ZnIr2Ga in Fm-3m by hybrid DFT (HSE06) -> volume 13.6 Å3/atom
TiNb2 in Fd-3m by DFT (r2SCAN) -> crystal density 6.937 g cm⁻³, mean nearest-neighbour distance 2.860 angstrom, lattice parameter a 7.649 angstrom, mean distance between the niobium site and the 6 closest atoms 2.704 angstrom
ordered ZnS0.5Se0.25Te0.25 in R3m by DFT (PBEsol) (remark: doubtful: the gap is so narrow that the bands may be inverted) -> harmonic mean of the directional hole effective masses 0.231 m_0
BeSnP2 in I-42d by DFT (r2SCAN) -> crystal density 3.962 g cm⁻³, mean nearest-neighbour distance 2.278 angstrom, lattice parameter a 5.407 angstrom, length of lattice vector c 10.88 angstrom, mean distance between the beryllium site and the 4 closest atoms 2.199 angstrom